DFT results

crystal & symmetry & functional & remark & highest zone-center phonon [cm⁻¹] \\
\hline
Mg$_{2}$Zn$_{3}$O$_{5}$ (magnesium zinc oxide) & I$\bar{4}$m2 & PBEsol & without LO-TO splitting & 610 \\